DFT results

PET-MAD-S 1.6 (machine-learned potential) gives the silver gold tin antimonide Ag3Au3Sn4Sb4 [No. 2] a Voigt–Reuss–Hill shear modulus of 15.10 GPa, a modulus of elasticity (Hill average) of 42.03 GPa, a highest zone-center phonon frequency of the computed cell of 165.0 1/cm, a ν (Hill average) of 0.392, a v_L (polycrystal) of 3.063 km s⁻¹ and a polycrystalline transverse sound velocity of 1.292 km s⁻¹. vdW-DF-C09 predicts that the cesium thallium tantalum chloride CsTlTaCl6 [No. 156] has a mean atomic volume of 26.8 Å3/atom. mBEEF predicts that the (010) surface of Cd5SSe2Te2 [Cm] (6.6 Å film) has a calculated minimum direct energy gap of 1.877 eV. HSE06 predicts that a (10-10) slab of La-In-Ga compound La3In2Ga [No. 164] (film thickness 4.7 Å) has a DOS within ~0.2 eV of E_F of 0.617 states/eV per atom.